- CsPaGeO5 (C2/c): r2SCAN energy offset between the first and second valence bands 0.17 eV
- NbPdAu (I4mm): r2SCAN ε2 at 3 eV excluding the intraband (Drude) term 12, ε2 at 5 eV excluding the intraband (Drude) term 8.9